Relaxed structures from a DFT study of the gas-phase protolysis Ga(CH3)(NH2)2 + NH3 → Ga(NH2)3 + CH4

They can include metastable forms and fragments. Learned potentials proposed many of the starting structures.

The reactants' complex (1 C, 1 Ga, 10 H and 3 N atoms, singlet), relaxed in ωB97X-D3(BJ):
15
pbc="F F F"
Ga 0.258 -0.095 0.216
C 0.365 -1.725 -0.894
H 1.153 -2.404 -0.532
H -0.584 -2.287 -0.88
H 0.596 -1.485 -1.945
N -0.566 -0.134 1.91
H -0.796 -1.051 2.27
H -0.091 0.367 2.651
N 1.527 1.286 0.023
H 2.329 1.073 -0.555
H 1.875 1.696 0.88
N -1.34 1.026 -0.713
H -0.902 1.912 -0.951
H -2.003 1.168 0.044
H -1.821 0.654 -1.524
